Computed values

Li₂OsO₄ [P1̄, #2] by r2SCAN+rVV10 => modulus of rigidity (G) 36 GPa, elastic modulus 94 GPa
Hf₅MoSi₄ [P4/m, #83] by r2SCAN meta-GGA => modulus of rigidity (G) 114 GPa, elastic modulus 278 GPa